DFT results

## the reaction Ru(tmm)(CO)3* → Ru(CH2C(CH)CH2)(CO)3* + H* on Ru(0001) precovered with 3.1 tmm per nm², 1.59 nm² cell, tmm: trimethylenemethane
rev-vdW-DF2 results
C-H distance in the transition state (breaking bond): 1.55 Å
magnitude of the transition state's imaginary frequency (rigid slab): 741 cm-1
net Bader charge on the adsorbate in the transition state: -1.03 e
zero-point correction to the forward barrier: -0.22 eV

## β-Ga<sub>2</sub>O<sub>3</sub> (C2/m), C<sub>i</sub> defect, total spin moment of 1 μB in the +3 charge state and 0 μB in the +2 charge state, with a metastable structure in the +2 charge state
r²SCAN results
remark: one charge is never the lowest (negative U); one vibration describes it poorly; from an extrapolated curve; such barriers missed their lab check, and real ones can be far lower
classical capture barrier from the configuration-coordinate curves (electron capture at charge +3): 0.01 eV
Marcus capture barrier (electron capture at charge +3): 0.01 eV

## bare Co(0001) slab, surface Co atom (bonded to H and 9 Co, and to Si of the adsorbate; 0.1 Å above the adsorbate-free surface's top heavy atom; one of 3 alike) beside reacted SiH3(NiPr2) (split into C6H15NSi (on Co) and 2 × H (on Co)), adsorbate coverage of 1.19 per nm²
RPBE ΔSCF on r2SCAN+rVV10 geometries results
remark: its lab check passed, but had no case like this; its calibration, in a metal, may not carry over; other products may be lower; about the mean of a spin-split line
core-level Co 2p3/2 binding energy (from the Fermi level, calibrated to one measured line): 778.29 eV

## vacuum-separated ZrO<sub>2</sub> (100) slab containing 6 cation planes and constructed from the antipolar orthorhombic structure (space group Pbca), hkl in the 10.1 × 5.3 × 5.1 Å cell setting, NH-for-O substitution at 2 per 27 Å² on each face
r2SCAN on r2SCAN+rVV10 geometries results
remark: not checked against measurements
surface energy (mean of both faces, relative to the crystal and free NH3 and H2O at 0 K): 3.02 J/m2
energy relative to the bulk monoclinic (P21/c) phase and free NH3 and H2O at 0 K: 880.2 meV per cation
energy of the crystal that it was cut from relative to the bulk monoclinic (P21/c) phase: 39.8 meV per cation
energy change from the bare film (per O replaced by NH, taking up NH3 and giving off H2O, negative if favorable): 0.953 eV

## two-atom system of uncharged O and Ti in free space, lowest electronic state found, relative to the separated-atom limit
scalar-relativistic CCSD(T) results
remark: not checked against measurements
interaction energy (0.4 Å apart): 788.6 eV
interaction energy (0.45 Å apart): 583.4 eV
interaction energy (0.5 Å apart): 429.2 eV
interaction energy (0.6 Å apart): 228.6 eV
interaction energy (0.7 Å apart): 122.2 eV
interaction energy (0.8 Å apart): 65.89 eV

## bare Ru(0001) against SiOCH (modelled by methylated amorphous SiO<sub>2</sub> with 2.8 Si-CH<sub>3</sub> and 1.4 OH per nm²), initial uptake of bis(ethylcyclopentadienyl)ruthenium after the inhibitor diethyl disulfide (100 Pa; a layer with a one-molecule gap in each cell wherever it stays), precursor partial pressure 10 Pa
transition-state theory on r2SCAN+rVV10 (no better than guessing on published processes) results
remark: this method missed its lab check on sticking probabilities; first steps on ideal surfaces, not a film's selectivity; one patch of a glass that a learned potential made; the limits are for a further step that takes 1 s or no time; the slab may have a lower form; this approach missed its lab check on selectivity; uptake on Ru(0001) is rough; uptake on SiOCH may be too high
lower limit of log10 of the uptake rate on Ru(0001) over that on SiOCH (150 °C): 18.8
upper limit of log10 of the uptake rate on Ru(0001) over that on SiOCH (150 °C): 22.8

## aqueous cleavage of the In-O bond of In(OH)2(H2O)-OZn(OH)(H2O)2 (a cluster model of an oxide of In, Ga, Zn or Sn, such as IGZO or ITO) by H2O2 (keeping its O-O bond), 3 additional explicit water molecules, 1 M etchant, pathway in which the metal first binds the incoming group
r2SCAN-D4/SMD//B3LYP-D4 results
remark: this method missed its lab check; includes the metal's uptake of water; the metal may hold too few waters; forms with a further bridge, which can be much lower, were left out
Gibbs energy of the reactant complex relative to the separated reactants (25 °C): -14.1 kJ/mol
Gibbs energy of the first transition state relative to the separated reactants (In-O forms, 25 °C): -1.8 kJ/mol
Gibbs energy of the first intermediate relative to the separated reactants (with the bond whole and a new group other than water on the metal, 25 °C): -13.3 kJ/mol
Gibbs energy of the second transition state relative to the separated reactants (H transfer, 25 °C): -19.1 kJ/mol
Gibbs energy of the second intermediate relative to the separated reactants (with the bond whole and a new group other than water on the metal, 25 °C): -21.7 kJ/mol
Gibbs energy of the third transition state relative to the separated reactants (H transfer, 25 °C): -1.5 kJ/mol

## low-cristobalite SiO<sub>2</sub> (101) facet terminated by single silanols at 4.9/nm², Hf atom (in C4H11HfO3; bonded to 3 O, and to 2 O of the surface) of the adsorbed product of the step O-Hf(OEt)3* + H2O → O-Hf(OH)(OEt)2* + EtOH (earlier: Hf(OEt)4 monomer binds at O-H and loses OEt as EtOH), adsorbate coverage of 0.61 per nm²
PBEsol ΔSCF on r2SCAN+rVV10 geometries results
remark: its lab check passed, but had no case like this; its calibration, in a metal, may not carry over; the product may have lower forms; less sure for a transition metal in a compound
core-level Hf 4f7/2 binding energy (from the vacuum level of the adsorbate-free surface, calibrated to one measured line): 21.91 eV

## cristobalite-like GeSe<sub>2</sub> (I-42d), Sn<sub>Ge</sub> defect
r2SCAN+rVV10 results
Bader charge of the Sn atom (defect charge 0): 1.26 e
Bader charge of the Sn atom (defect charge -2): 0.93 e

## gaseous TaCl4(NEtMe)
PBE0-D3(BJ) results
dipole moment: 4.74 D
HOMO energy: -7.98 eV
calculated HOMO-LUMO gap: 5.05 eV
zero-point energy: 304.6 kJ/mol
standard entropy at 298 K: 505 J/(mol K)
harmonic wavenumber of the strongest infrared band: 356 cm-1

## Si(100)-(2×1) with two H per dimer, one on each dimer atom, reaction Ge2H6 → GeH2(GeH3)* + H* (opening one of the surface's Si-Si bonds), 1.18 nm² supercell
optB88-vdW//r2SCAN+rVV10 results
remark: not checked against measurements
reaction energy (from the separated reactants to the adsorbed products): -0.65 eV

## am-Al<sub>2</sub>O<sub>3</sub> with a surface OH concentration of 7.2 per nm², N atom (bonded to 2 C and Si, and to Al of the surface) of intact adsorbed trimethyl(pyrrolidino)silane, adsorbate coverage of 0.90 per nm²
PBEsol ΔSCF on r2SCAN+rVV10 geometries results
remark: its lab check passed, but had no case like this; one small patch, and a learned potential made the glass; the surface is metastable, as it has a lower form; a bond of the surface opens
core-level N 1s binding energy (from the vacuum level of the adsorbate-free surface, calibrated to one measured line): 404.79 eV